First-principles data

CaLa2Zn2 (P4/mbm) was studied in DFT-r2SCAN, where its resistivity times mean free path along worst axis equals 32.5 ×10⁻¹⁶ Ω m² and its spin polarisation of current equals -12 %.
Nb6V2W (P-1) was studied in DFT-r2SCAN, where its calculated band gap equals 0.00 eV.
Within DFT-r2SCAN, ScIn₃F₆ (I4/m) is found to have an electrons per atom (filled shells, F 2p) of 5.6 and a band centre from the valence band top (filled shells, F 2p) of -4.40 eV.
ScMg₁₄Ag (P4/mmm) was studied in DFT-r2SCAN, where its interband ε2 (3 eV) equals 5.0 and its interband ε2 (5 eV) equals 0.98.
Na2S2O3 (P21/c) was studied in DFT-r2SCAN, where its electron density of states mass equals 3.8 m_e, its effective density of conduction states at 300 K equals 1.9e+20 per cm³, its distance to the next conduction band equals 0.00 eV, its hole mass equals 17 m_e, its hole density of states mass equals 20 m_e and its effective density of valence states at 300 K equals 2.2e+21 per cm³.
Hf₄Ni₃Rh (Pmm2) was studied in DFT-r2SCAN, where its formation energy equals -0.59 eV per atom.
NbMo₃Fe₈ (P3m1) was studied in DFT-r2SCAN, where its mean Bader basin volume (Nb) equals 14.2 Å³, its mean Bader basin volume (Mo) equals 16.1 Å³ and its mean Bader basin volume (Fe) equals 12.0 Å³.
Within r²SCAN+U, BaPrMn2O6 (P4/mmm) is found to have a mean Bader basin volume (Ba) of 20.2 Å³, a mean Bader basin volume (Pr) of 16.1 Å³, a mean Bader basin volume (Mn) of 7.0 Å³ and a mean Bader basin volume (O) of 11.4 Å³.